First-principles data

Crystal & Symmetry & Case & Functional & Remark & Result \\
\hline
ZrN & Fm-3m, cubic & Cd diffusion via vacancies, on the Zr sublattice, in a pair with one Zr vacancy & DFT (r2SCAN) & not checked against measurements; activation energies built on it missed their lab check & barrier to long-range 3D migration 4.02 eV; peak energy of the highest impurity–vacancy exchange step, measured from the most strongly bound impurity–vacancy pair 1.20 eV \\
hydroxylated monoclinic ZrO2(001) surface (7.5 bridging OH/nm²) & - & Cl atom (in Cl2HHfO; bonded to Hf; accepting an H bond from O; one of 2 alike) of the adsorbed product of the step O-HfCl3* + H2O → O-HfCl2(OH)* + HCl (earlier: HfCl4 binds at O-H and loses Cl as HCl), adsorption density 0.93 nm⁻² & r2SCAN ΔSCF on r2SCAN+rVV10 geometries & its lab check passed, but had no case like this; the product may have lower forms & Cl 2p3/2 core ionization energy (relative to the vacuum level of the surface with no adsorbate, calibrated using one experimental peak) 203.26 eV \\
ordered Hf0.5Zr0.5O2 & P-1, triclinic & interstitial Co, ordered alloy & r2SCAN with HSE06 band edges & a lower state may be missing; less sure for a partly filled d or f shell; the host's gap may be too narrow & ε(-/0) − E_v 4.43 eV; E_c − ε(-/0) 0.94 eV \\
Si(OH)3-Si(SiH3)(GeH3)2 + HF reaction in water (Si-Si cleavage, SiGe cluster model) & - & 3 additional explicit water molecules, 1 M etchant, associative mechanism & r2SCAN-D4/SMD//B3LYP-D4 & this method missed its lab check; in ωB97M-V/SMD it lies below a neighboring minimum, so is no barrier from that side & free energy of the H-transfer transition state TS3 relative to the isolated reactants at 25 °C 19.8 kJ mol⁻¹ \\